Compound & Symmetry & System & Theory & Remark & Net spin on the atom (in its Voronoi cell) [electrons] \\
\hline
Si & - & Siᵢ defect, charge +1, spin 1/2, about C3v symmetry, nucleus: Si with 6 Si at 2.41 to 2.53 Å, part of the defect and with the most spin & PBEsol on HSE06 geometries & this charge is never the stable one & 0.172 \\
4H-SiC & P63mc & Mn on Si's site, 4H polytype, charge -2, spin 5/2, on the hexagonal site of Si, about C3v symmetry, nucleus: C with 4 Si at 1.87 to 1.91 Å, 4.79 Å from the atom with the most spin, mean of 3 alike & r²SCAN on HSE06 geometries & - & 0.006 \\